Simulation summary

AsFeTe(010) surface (P2_1/c), t_film = 9.1 Å / SevenNet-l3i5 (machine-learned potential) / surface energy σ: 0.78 J/m2
CdNaO2Rb, (001) film, thickness: approx. 7 Å, indexing: ordered cell, substitution: K for outermost Rb / HISS / IP: 5.09 eV
AgAu3La2Y6 (I4mm) / MACE-MPA-0 (machine-learned potential) / highest phonon frequency at q = 0 for the cell used in the calculation: 126.6 cm-1 / LaY3Ag2–LaY3Au2 mixing energy (P4/mmm endmembers as reference): -0.711 meV per atom
As3In4N (Amm2) / DFT (LDA) / density of states within about 0.4 eV of the Fermi energy: 0.192 states/eV per atom
CaSb2Zn2 (Amm2) / DFT (r2SCAN) (remark: doubtful: it includes the strain energy of another functional's geometry) / formation enthalpy: -0.47 eV/atom
La5Pt2(001) surface (C2/c), t_film = 7.2 Å / DFT-PBEsol / vacuum work function: 3.01 eV
hexagonal N3W2, F_{N} (6-fold site), F doping level: 16.7% / LDA (VWN) / density of states within about 0.4 eV of the Fermi energy: 0.493 states/eV per atom
Ag2BiSbSe4 (Imma), (110) surface, 14.3 Å film / DFT (r2SCAN) / surface energy σ: 0.26 J/m2
Al4IrRh2 (Cmmm) / MACE-MPA-0 (machine-learned potential) / atomic volume: 15.0 Å^3/atom
Ba2PdO2F2 (I4/mmm), Rb substituting for Ba, 1 in 10 / BLYP / density of states within about 0.4 eV of the Fermi energy: 0.480 states/eV per atom
Mo6Ni7 (R-3m), (10-11) surface, 12.1 Å film / DFT-PBEsol / vacuum work function: 4.54 eV
AuGeLa2 (Fm-3m) / optPBE-vdW (remark: doubtful: it includes the strain energy of another functional's geometry) / formation enthalpy: -0.80 eV/atom